Computed values

Q: What does r²SCAN molecular dynamics give for the Al primary knock-on atom (PKA) in AlSb [F4̄3m] ([-1 0.15 0.55] recoil in a 144-atom cell at 0 K, 4-fold Sb coordination, launched 46° from the vector to a bonded neighbour, initial line of flight passing 1.2 Å from the Sb atom 5.0 Å ahead)?
A: The greatest distance of the primary recoil atom from its original site for an initial kinetic energy of 18.8 eV is 3.76 Å and the greatest distance of the primary recoil atom from its original site for an initial kinetic energy of 20.6 eV is 5.60 Å.